Computed values

Crystal; Space group; Case; Functional; Remark; Result
the gas-phase dissociation GeCl2(NEtMe) → GeCl(NEtMe) + Cl; -; -; ωB97M-V//ωB97X-D3(BJ); not checked against measurements; ΔE_diss(0 K) 1.95 eV
α-cristobalite SiO2(101) with 4.9 F per nm²; -; "etch step (*O)2SiF2 + CH3F(g) → (*O)SiF3 + *OCH3 (CH3F breaking the Si-O back bond; once the site has reacted with 1 HF), 1.63 nm² cell"; r2SCAN+rVV10; -; "position of the slab's highest filled level prior to reaction, with the vacuum level set to zero -9.26 eV; lowest unoccupied orbital energy of the initial slab on the absolute vacuum scale -2.27 eV; dipole change Δμ per cell along the outward surface normal (TS minus starting surface) 0.29 e Å"
a 2-atom Rh cluster on bare wurtzite ZnO(10-10); -; lowest form found, unreacted with the surface; PBEsol; "the same calculation in r2SCAN+rVV10 missed its lab check; rests on an intact structure that is metastable against reacting with the surface"; "E_b/n relative to isolated adatoms (positive = attractive) 0.89 eV; energy to remove one atom from the cluster as an isolated adatom 1.78 eV; E/atom above the bulk metal 3.03 eV; mean adsorption energy per atom relative to free atoms (positive = exothermic) 3.65 eV"
substitutional F at the O site in low-density amorphous InGaZnO4 (ρ = 5.53 g/cm³); -; O position with first-shell Ga at 1.81, 1.90 Å and In at 2.14 Å in the undefected host, E_F at the CB minimum, (1/2)F2 and (1/2)O2 as energy references; HISS; "a learned potential made the glass; not checked against measurements; one site in one model"; ΔE_f (charge +1) -0.85 eV
TiO2 with an amorphous structure; -; reaction Ti-O + H2 → Ti-H + H-O of one molecule with one Ti-O bond, transition-state structure, one representative bond of initial length 1.92 Å between the attacked Ti (bound to 6 O) and the departing O (bound to 3 Ti, at 102° and 160° to the bond); r2SCAN+rVV10; "a learned potential made the glass; reducing the cations instead may be far more favourable; the attacked bond doesn't fully break"; "imaginary frequency (rest of the glass fixed) 422 cm^-1; Ti–O distance (attacked atom to leaving atom) 2.11 angstrom; Ti–H attack distance (target atom to the attacking atom of the molecule) 1.73 angstrom; H–H separation between the attacking and transferring atoms of the molecule 1.11 angstrom; d(O_leaving–H_transferred) 1.10 angstrom"
Al-doped Si3Ge (P-4m2, 1.04% of Si sites substituted, 3.8×10²⁰ cm⁻³); -; ordered alloy, periodic array of neutral dopants, site beside 2 Si and 2 Ge, at the undoped r2SCAN lattice, site symmetry mm2, no spin-orbit coupling; TASK on r2SCAN geometries; "the same calculation in HSE06 missed its lab check; another form is close in energy, and other methods may prefer it"; theoretical doped-minus-undoped band gap difference using the host-like band edges -0.046 eV
a-Al2O3 slab with 7.2 surface OH per nm²; -; "reaction C3H7O* + H* → iPrOH at a full inhibitor layer of isopropanol (bound by iPrOH + OH* → C3H7O* + H2O; 3.6 per nm²), lateral cell area: 1.11 nm²"; r2SCAN+rVV10; "one patch of a glass that a learned potential made; the slab has a lower form"; "Bader charge on the reacting Al atom in the transition state 2.58 e; Bader charge on the reacting H atom in the transition state 0.62 e"
wurtzite GaN co-doped with Mg (33.3% of cation sites) and Ta (16.7% of cation sites); -; no applied stress, one SQS realization with cell contents Ga24Mg16Ta8N48; PBEsol; not checked against measurements; thickness coupling coefficient kt² 12.4 %
amorphous In-Zn oxide (In:Zn = 1:3); -; "O atom (bonded to 2 In and 2 Zn; 3.90 Å from the defect) (the higher in coupling of 2 such) at an O vacancy holding one H (charge -1; as H on metal; the missing O was bonded to 1 In and 3 Zn; nearest metals In at 1.4 Å, Zn at 1.8 Å, Zn at 2.1 Å, Zn at 2.7 Å and Zn at 3.3 Å)"; LAK on r2SCAN geometries; "such values missed their lab check; a learned potential made the glass; it may ionize in a larger cell; metals trap two of the electrons, and in HSE06 such forms are almost never as stable as charge +1"; ¹⁷O C_Q 1.88 MHz
AlSb; F-43m; substitutional In on the Al site at the (111) intrinsic stacking fault, charge state 0; r2SCAN (VASP); -; "Bader charge on In at the site closest to the fault plane 0.5 e; minimum In–Sb separation for the site nearest the fault plane 2.807 angstrom; In off-site displacement (site nearest the fault plane) 0.01 angstrom; Bader charge on In in the bulk-like region far from the fault 0.5 e; shortest In–Sb bond length far from the fault 2.801 angstrom; distance of the In atom from its ideal site in the bulk-like region far from the fault 0.00 angstrom"
zinc-blende BP; F-43m; interstitial Cl; HSE06; "a lower state may be missing; a charge may not be stable; this method missed its lab check"; lowest stable net charge -1 e
(Mg, Ta) co-doped layered hexagonal AlN with 16.7% Mg and 8.33% Ta on the cation sites, layers held flat; -; on a wurtzite-phase (0001) template at 0% epitaxial strain, single quasirandom Al36Mg8Ta4N48 supercell; r2SCAN+rVV10; -; "effective coordination number of Al 3.6; average bond length of Al 1.840 angstrom; effective coordination number of Mg 4.1; average bond length of Mg 1.978 angstrom; effective coordination number of Ta 4.1; average bond length of Ta 1.944 angstrom"